Simulation summary

r2SCAN gives the (100) surface of LaRhPtAl2 [P4/nmm] (6.5 Å film) a mean nearest-neighbour distance of 2.572 Å, a distance between the top and bottom atomic planes of the slab of 4.747 Å and a smallest interatomic separation of 2.380 Å.

PBEsol predicts that the RuCo₂Ni(11-20) surface [P-6m2, no. 187] (t_film = 6.4 Å) has a work function of 4.58 eV.

HSE06 gives LuBiO₄ [P2₁/c, no. 14] a computed band-gap energy of 2.04 eV.

r2SCAN+D3(BJ) gives Ag substituting for Hg (site 2 of 5) in Hg5ZnS6 [P3m1] (1 in 20) (remark: doubtful: the moment doesn't fit the electron count, so bands are partly filled on this k-mesh) a cell spin magnetic moment of 0.550 μB and a largest on-site spin moment of 0.077 μB.

PET-OMat-S (machine-learned potential) predicts that Pb substituting for Mg in Mg2Si [Fm-3m] (1 in 16) has an energy of substitution of 1.35 eV.

r2SCAN gives the (100) surface of YMn4Si2 [Cmmm] (9.6 Å film) an E_surf of 2.65 J/m^2.

PBEsol predicts that a neutral interstitial H atom in K₂Sb₂SeTe₃ [P1, no. 1] (32-site supercell, all Δμ = 0 relative to the elemental phases) has an energy of formation of 0.85 eV.

PET-OMat-S (machine-learned potential) predicts that the (100) surface of Cd2SeTe [P4/nmm] (6.2 Å film) has an E_surf of 0.38 J/m^2.